When NH3* + F* → NH2* + HF* on Rh(111) predosed to 11.9 F per nm² (1.01 nm² of surface per periodic cell) is calculated with optB88-vdW//rev-vdW-DF2 (remark: the same calculation in rev-vdW-DF2 missed its lab check on clean surfaces' barriers; the barrier may be too high, as the path starts above the reactants' lowest state; the saddle has no imaginary mode on a rigid slab), the E_act vs. separately adsorbed reactants is 1.51 eV.
When a bilayer of H-MoSeTe (Se-Mo-Te from the bottom) on H-MoSeTe (Te-Mo-Se from the bottom) sliding from AbA BaB to AbA CbC stacking (sites lettered from the bottom, anions in capitals) is calculated with r2SCAN+rVV10 (remark: not checked against measurements), the peak interfacial shear stress for layers sliding out of the AbA BaB configuration is 453 MPa.
When the aqueous cleavage of the Si-Si bond of SiH2-SiH2 in the ring SiH2(SiH2)4 (a cluster model of amorphous silicon) by HF (3 further explicit waters, etchant at 1 mol/L, direct path with no adduct) is calculated with B3LYP-D4/C-PCM (remark: this method missed its lab check), the Gibbs free energy at 25 °C of the upper point relative to the lower point (points taken from the ωB97M-V barrier) is 123.1 kJ mol⁻¹.
We ran r2SCAN ΔSCF on r2SCAN+rVV10 geometries on an N atom (in C4H12NOSi; bonded to H, C and Si; accepting an H bond from O, donating an H bond to O) of the adsorbed product of the step O-SiH2(NHtBu)* + OH → O-SiH(NHtBu)(OH)* + H (earlier: SiH2(NHtBu)2 binds at O-H and loses NHtBu as tBuNH2) on α-cristobalite SiO2(101) with 4.9 single silanols per nm² (coverage 0.61 per nm²) (remark: not checked against measurements; the product may have lower forms) and found that its core-level N 1s binding-energy shift (relative to N bonded to H, C and Si in gaseous SiH2(NHtBu)2) is 0.45 eV, its initial-state part of the N 1s shift (relative to N bonded to H, C and Si in gaseous SiH2(NHtBu)2) is 1.12 eV and its final-state (screening) part of the N 1s shift (relative to N bonded to H, C and Si in gaseous SiH2(NHtBu)2) is -0.67 eV.
We ran DD-r2SCAN on a Ni dopant on a B site in c-BN (total magnetic moment 3 μB for q = 0 and 2 μB for q = -1) and found that its (0/−1) acceptor level above the valence band is 3.00 eV and its (0/−1) acceptor level below the conduction band is 3.68 eV.
When aqueous-phase [Zn(C6H8N3O2)(H2O)3]+ (octahedral, singlet, ligand bound by 1 amine N, 1 carboxyl O and 1 ring N, protonated at ring N; ligand, in any protonation state: L-histidinate) is calculated with B3LYP-D4/C-PCM with no outer waters, the d(Zn–N_ring) is 2.095 Å, the Zn–N(amine) bond length is 2.125 Å, the Zn–O(carboxyl) bond length is 2.138 Å, the distance from Zn to the nearest coordinated water oxygen is 2.162 Å and the longest Zn–O(H2O) bond is 2.209 Å.
We ran HSE06 on r2SCAN geometries on substitutional Sb on the Al site at the Sb-core 90° Shockley partial in cubic AlSb (#216) (Burgers vector 1/6⟨112⟩, line along ⟨110⟩, glide plane (111), core structure: glide set, with the double-period reconstruction, one defect per 17.5 Å of line) (remark: the same calculation in r2SCAN missed its lab check in Si) and found that its Eb to the dislocation (q = 0, Eb > 0 attractive) is 0.99 eV.
When a surface Si atom (bonded to H, 2 Si and Ge, and to B of the adsorbate; 0.2 Å below the adsorbate-free surface's top heavy atom) beside intact adsorbed BH3 on H:Si0.5Ge0.5(100)-(2×1) with both atoms of every dimer singly H-terminated (surface coverage 0.82 nm⁻²) is calculated with r2SCAN on r2SCAN+rVV10 geometries (remark: one random arrangement of the alloy), the ground-state Bader charge of Si is 0.58 e and the Bader charge on Si in the core-hole state, including the charge of the hole is -0.51 e.
When Al on In's site next to Al on In's site in bixbyite In2O3 (Ia-3) (charge +1, spin 1/2, on the In site with 6 O at a mean 2.18 Å and the In site with 6 O at a mean 2.19 Å, about C1 symmetry) is calculated with r2SCAN on HSE06 geometries, the integrated spin density summed over all Al sites is -0.01 electrons, the integrated spin density summed over all In sites is -0.01 electrons and the integrated spin density summed over all O sites is 1.02 electrons.
We ran HSE06-D3(BJ)//r2SCAN+rVV10 on the reaction Zr(NH3)* + NH3(g) → Zr(NH3)2* at a top Zr atom (originally bonded to 6 F) on ZrF4 (β polymorph), (-111) surface (simulation cell with a 1.80 nm² cross-section parallel to the surface) (remark: not checked against measurements; a state may be metastable) and found that its reaction energy of ligand uptake is -0.91 eV.
We ran ωB97M-V/SMD//B3LYP-D4 on NH3-mediated hydrolytic cleavage of the Si–Si bond of the silicon model cluster Si(SiH3)2F-SiH3 in water (3 extra explicit H2O, [etchant] = 1 M, associative alternative to the lowest pathway found) (remark: this method missed its lab check) and found that its Δ‡G at 25 °C (greatest increase from the reactants or any preceding local minimum) is 56.5 kJ mol⁻¹.
When an interstitially incorporated O2 molecule in amorphous indium-zinc oxide (In:Zn molar ratio of 1:1) (at a site beside a void where it rests at charge 0 as a triplet O2 molecule, with O bonded to Zn at 2.30 Å, In at 2.46 Å, and O bonded to Zn at 2.47 Å) is calculated with HSE (remark: a learned potential made the glass; not checked against measurements, and a related check on crystals missed; one site in one model; includes a lasting rearrangement of the glass), the (−1/−2) double acceptor level below the conduction band is 0.83 eV.